Calculated properties

According to PBEsol on HSE06 geometries, the point defect Nb(C) in diamond (C) (q = -1, S = 1, ~Td) has a net unpaired spin on all carbon atoms combined of 0.88 electrons and a net unpaired spin on all niobium atoms combined of 1.12 electrons.
According to hybrid DFT (HSE06), the (Mg(Si)–S(C)) defect complex in 4H-SiC (4H, charge +1, electron spin 1/2, cubic-like (k) C and Si lattice sites, roughly C1 site symmetry) has a net unpaired spin on all carbon atoms combined of 0.92 electrons, a net unpaired spin on all magnesium atoms combined of 0.05 electrons, a net unpaired spin on all sulfur atoms combined of 0.01 electrons and a net unpaired spin on all silicon atoms combined of 0.02 electrons.